Calculated properties

According to HSE06 on r²SCAN geometries, an O atom (bonded to 2 Ga and 1 Zn; 3.75 Å from the defect) at interstitial H (charge -1; as a hydroxyl; nearest metals Ga at 2.3 Å, Ga at 2.5 Å, In at 2.7 Å, In at 2.9 Å and Ga at 2.9 Å) in a-InGaZnO4 obtained at a quenching rate of 3 K ps⁻¹ (remark: such values missed their lab check; a learned potential made the glass; it may ionize in a larger cell; metals trap two of the electrons, and in HSE06 such forms are almost never as stable as charge +1; includes a lasting rearrangement of the glass) has a C_Q (e²qQ/h) of ¹⁷O of 4.92 MHz.